Simulation summary

| Crystal | Symmetry | expt. | Method | Shear modulus of a randomly oriented polycrystal [GPa] | Isotropic Young's modulus [GPa] | Isotropic Poisson's ratio | Elastic stiffness constant C11 [GPa] | Elastic stiffness constant C12 [GPa] | Elastic stiffness constant C13 [GPa] |
|---|---|---|---|---|---|---|---|---|---|
| rock-salt SrTe | Fm-3m | - | optB86b-vdW | 22.2 | 55.0 | 0.241 | 87.2 | 9.5 | 9.5 |
| tetragonal titanium beryllide | - | shear modulus = 128 GPa (D2b), Young's modulus = 282 GPa (D2b), Poisson's ratio = 0.099 (D2b) | DFT (PBEsol) | 138 | 305 | 0.105 | 361 | -2.0 | 35.5 |